First-principles data

Q: What does r2SCAN+U give for the (001) surface of monoclinic Ba<sub>2</sub>CrO<sub>4</sub> (space group #14) (Ba termination above O, pattern: 2 of 2 that end so)?
A: The displacement of surface barium atoms away from the middle of the slab is -0.17 angstrom.

Task: estimate the r2SCAN meta-GGA result for the (111) surface of L12 HfAl<sub>3</sub> (space group #221) (HfAl<sub>3</sub> termination above HfAl<sub>3</sub>).
Answer: displacement of surface hafnium atoms away from the middle of the slab -0.11 angstrom and displacement of surface aluminum atoms away from the middle of the slab 0.19 angstrom

Task: estimate the r2SCAN meta-GGA result for the (001) surface of orthorhombic Zr<sub>4</sub>N (space group #64) (a half layer of N termination above Zr).
Answer: displacement of surface nitrogen atoms away from the middle of the slab -0.38 angstrom

Task: estimate the r2SCAN meta-GGA result for the (10-11) surface of rhombohedral LaY<sub>2</sub>Ni<sub>9</sub> (space group #166) (a half layer of La termination above Ni).
Answer: displacement of surface lanthanum atoms away from the middle of the slab -0.20 angstrom

Q: What does r2SCAN meta-GGA give for the (021) surface of CaNi2O3(O2) (space group Pmmn) (ending in 2 O over O)?
A: The displacement of surface oxygen atoms away from the middle of the slab is 0.00 angstrom.

Q: What does r2SCAN meta-GGA give for the (100) surface of CaZnSbF (space group P4/nmm) (ending in CaZnSbF over CaZnSbF)?
A: The displacement of surface calcium atoms away from the middle of the slab is -0.39 angstrom, the displacement of surface zinc atoms away from the middle of the slab is -0.20 angstrom, the displacement of surface antimony atoms away from the middle of the slab is 0.25 angstrom and the displacement of surface fluorine atoms away from the middle of the slab is -0.37 angstrom.

Task: estimate the r2SCAN meta-GGA result for the (100) surface of monoclinic V<sub>2</sub>W<sub>2</sub>Mo<sub>3</sub> (space group #12) (V termination above Mo).
Answer: displacement of surface vanadium atoms away from the middle of the slab -0.26 angstrom

Task: estimate the r2SCAN meta-GGA result for the (11-21) surface of trigonal W<sub>2</sub>C (space group #162) (a half layer of C termination above 3 W).
Answer: displacement of surface carbon atoms away from the middle of the slab -0.22 angstrom

Q: What does r2SCAN+rVV10 give for the (001) surface of tetragonal Ni<sub>5</sub>AsTe<sub>2</sub> (space group #139) (Te termination above 2 Ni)?
A: The displacement of surface tellurium atoms away from the middle of the slab is -0.01 angstrom.

Task: estimate the r2SCAN+rVV10 result for the (100) surface of orthorhombic Sr<sub>3</sub>P<sub>4</sub> (space group #43) (P termination above P and 3 Sr).
Answer: displacement of surface phosphorus atoms away from the middle of the slab -1.61 angstrom

Task: estimate the r2SCAN meta-GGA result for the (101) surface of orthorhombic SrCaSi (space group #62) (SrSi termination above Sr).
Answer: displacement of surface silicon atoms away from the middle of the slab -0.27 angstrom and displacement of surface strontium atoms away from the middle of the slab 0.18 angstrom

Q: What does r2SCAN meta-GGA give for the (10-2) surface of monoclinic Sr<sub>3</sub>W<sub>2</sub>O<sub>9</sub> (space group #15) (O termination above O)?
A: The displacement of surface oxygen atoms away from the middle of the slab is -0.05 angstrom.